At the r2SCAN meta-GGA level, a Zn dopant on a Li site (ZnLi) in tetragonal NaLiPo (space group P4/nmm) (site fraction 1/8) shows a lattice constant a of 4.647 Å, a lattice constant c of 7.616 Å, a mean distance from the doped site to its 4 nearest neighbours of 2.948 Å and a change in volume per atom of 1.253 %.
At the r2SCAN meta-GGA level, orthorhombic PtPd₁₄Bi (space group Amm2) shows a lattice constant a of 9.134 Å, a lattice constant b of 5.651 Å and a lattice constant c of 9.613 Å.